Computed values

At the PET-OMat-S+D3(BJ) (machine-learned potential) level, a neutral S vacancy (site 5 of 7) in Mo4S7Se in Pm (24-atom cell, from the pure elements) shows a formation energy E_f of 3.43 eV.
According to DFT-r2SCAN, HfZrTiN3(010) in Imm2, orthorhombic (film thickness 6.7 Å) has a WF of 2.25 eV.